Computed values

Au₇Mg (space group Fm-3m) was studied in r2SCAN meta-GGA, where its bare Drude plasma energy equals 7.80 eV, its quasi-static Q_LSPR (−ε1/ε2) at 633 nm equals 3.8, its opaque-surface solar absorptance α_sol equals 21 %, its daylight transmittance of a 10 nm film equals 58 % and its average imaginary part of the interband relative permittivity (800–2500 nm) equals 14.